First-principles data

An N atom (in H4HfN2; bonded to 2 H and Hf; one of 2 alike) of the adsorbed product of the step N-H* + N-Hf(NH2)3* → (N)2Hf(NH2)2* + NH3 (earlier: HfCl4 binds at N-H and loses Cl as HCl, then NH3 replaces the grafted group's Cl with NH2, releasing HCl (three times)) on NH2/NH-terminated β-Si3N4(0001) with 6.0 NH2 nm⁻² and 6.0 NH nm⁻² (coverage = 0.67/nm2) was studied in PBEsol ΔSCF on r²SCAN+rVV10 geometries (remark: its lab check passed, but had no case like this; the product may have lower forms), where its N 1s XPS binding energy referred to the vacuum level of the surface before adsorption and calibrated to a single measured peak equals 401.45 eV and its N 1s core-level shift with respect to the substrate line equals 0.90 eV. An N atom (in C9H17N2O3Zr; bonded to 2 C and Zr; accepting an H bond from O; one of 2 alike) of the adsorbed product of the step O-Zr(C5H5)(NMe2)2* + O3 → O-Zr(C5H5)(NMe2)(NMeCH2-OOOH)* (earlier: ZrCp(NMe2)3 binds at O-H and loses NMe2 as HNMe2) on low-cristobalite SiO2 (101) facet terminated by single silanols at 4.9/nm² (coverage = 0.61/nm2) was studied in PBEsol ΔSCF on r²SCAN+rVV10 geometries (remark: its lab check passed, but had no case like this; the product may have lower forms), where its N 1s XPS binding energy referred to the vacuum level of the surface before adsorption and calibrated to a single measured peak equals 403.86 eV.